DFT results

## interstitial oxygen close to the interface between HfO2 and GaN(0001), 1.0 Å into the amorphous HfO2 from interface 1, the Ga face, (0001), of GaN against HfO2, bonded to 2 Ga + 1 N at charge +2, bonded to 1 Ga + 2 Hf at charge -2
HISS results
remark: one site in one model; includes a wider rearrangement of the stack; the defect moves or rebonds away from this site; not converged with the cell's size; the same calculation in HSE06 missed its lab check
transition level above valence band of GaN (0/-2): 1.27 eV

## an O vacancy with 2 N in place of 2 O beside it near the interface of Al2SiO5 on GaN(0001), 0.8 Å into the amorphous Al2SiO5 from interface 1, the Ga face, (0001), of GaN against Al2SiO5
HISS results
remark: one site in one model; a metastable level in HSE06; involves a charge at which two N have bonded as N2 or its anion; the defect moves or rebonds away from this site; includes a wider rearrangement of the stack; an unsure charge correction; the same calculation in HSE06 missed its lab check
transition level above valence band of GaN (+3/+2): 2.81 eV

## an N dangling bond (backed by three Ga) with Se in place of the N near the interface of SiO2 on the polar faces of GaN, 1.0 Å into the GaN from interface 2, the N face, (000-1), of GaN against SiO2
TASK results
remark: one site in one model; one charge is only metastable; the same calculation in HSE06 missed its lab check
transition level above valence band of GaN (+1/0): -0.25 eV

## an N vacancy with added H and F near the interface of Al2O3 on GaN(0001), 1.5 Å into the GaN from interface 1, the Ga face, (0001), of GaN against Al2O3
DFT-HSE06 results
remark: one site in one model; a metastable level; this method missed its lab check
transition level above valence band of GaN (0/-1): 2.12 eV

## interfacial N-vacancy–F complex in the coherently strained Al0.25Ga0.75N/GaN(0001) heterostructure, 1.6 Å into the Al0.25Ga0.75N from interface 2, the N face, (000-1), of GaN against Al0.25Ga0.75N
DFT-HSE06 results
remark: one site in one model; a metastable level; this method missed its lab check
transition level above valence band of GaN (+2/+1): 2.77 eV
transition level above valence band of GaN (+1/0): 2.33 eV

## V_N near the Si3N4/GaN interface on the polar faces of GaN, depth 1.4 Å in GaN, interface 1 = Ga-polar (0001) GaN meeting Si3N4, 4 Ga nearest neighbours
TASK results
remark: one site in one model; a lower state of another sort isn't counted; the same calculation in HSE06 missed its lab check
transition level above valence band of GaN (0/-1): 2.79 eV